{"formula": "orthorhombic Rh3 V2", "sg": "Immm", "xc": "DFT (r2SCAN)", "NN V–Rh separation [Å]": 2.55}
{"formula": "tetragonal La2 Pd3 Rh1 Si4", "sg": "P-4m2", "xc": "DFT (r2SCAN)", "NN Pd–Si separation [Å]": 2.46, "NN Rh–Si separation [Å]": 2.46, "NN La–Pd separation [Å]": 3.23}